Crystal	Symmetry	Theory	Result
Ge4 Sn1 Te5	I4/mmm	DFT (PBE)	atomic volume 28.4 Å3/atom
Ge1 Ni2 Ru1	Fm-3m	DFT (PBE)	calculated density 9.642 g/cm³; mean nearest-neighbor separation 2.534 Å; a-axis length 5.853 Å; average Ru-site bond length (8 nearest neighbors) 2.534 Å